At the r²SCAN+rVV10 level, tetragonal CsMg4Sb3 in P4/mmm, no. 123 shows an enthalpy of formation of -0.63 eV atom⁻¹.
At the r²SCAN level, orthorhombic MnIrP in Pnma, no. 62 shows an enthalpy of formation of -0.61 eV atom⁻¹.
At the r²SCAN level, Y4NbN5 in I4 shows an enthalpy of formation of -1.76 eV atom⁻¹.
At the r²SCAN+U+rVV10 level, monoclinic FeThBr6 in C2/c, no. 15 shows an enthalpy of formation of -1.50 eV atom⁻¹.
At the r²SCAN+rVV10 level, BaAgP in P213 shows an enthalpy of formation of -0.83 eV atom⁻¹.
According to r²SCAN, cubic Ba6Sr2Ni in Fm-3m, no. 225 has an enthalpy of formation of 0.01 eV atom⁻¹.
According to r²SCAN, La2Pd5Cu5 in Pmmm has an enthalpy of formation of -0.50 eV atom⁻¹.
According to r²SCAN, rhombohedral SrSn(IO3)6 in R-3, no. 148 has an enthalpy of formation of -0.74 eV atom⁻¹.
At the r²SCAN+rVV10 level, hexagonal Hf2I3Br3 in P-62m, no. 189 shows an enthalpy of formation of -1.24 eV atom⁻¹.
According to r²SCAN+rVV10, C12H8Cl2N2O5 in Cc has an enthalpy of formation of -0.36 eV atom⁻¹.
At the r²SCAN+rVV10 level, rhombohedral Tb2SnI2 in R-3m, no. 166 shows an enthalpy of formation of -1.32 eV atom⁻¹.
At the r²SCAN level, orthorhombic IrPd2Zn8 in Immm, no. 71 shows an enthalpy of formation of -0.33 eV atom⁻¹.
At the r²SCAN level, tetragonal ZrNiAs2 in P4/nmm, no. 129 shows an enthalpy of formation of -0.80 eV atom⁻¹.
At the r²SCAN level, monoclinic CsTb(CO3)2 in C2/c, no. 15 shows an enthalpy of formation of -2.31 eV atom⁻¹.
According to r²SCAN+U, monoclinic Mg2NiIrO6 in P2_1/c, no. 14 has an enthalpy of formation of -1.77 eV atom⁻¹.
At the r²SCAN level, orthorhombic YMgAg in Pnma, no. 62 shows an enthalpy of formation of -0.26 eV atom⁻¹.